Computed values

r2SCAN+SOC predicts that LuCuO2 in P63/mmc has a valence spin splitting of 0.00 meV, a valence spin splitting coefficient α of 0.00 eV Å, a conduction spin splitting of 0.00 meV and a conduction spin splitting coefficient α of 0.00 eV Å.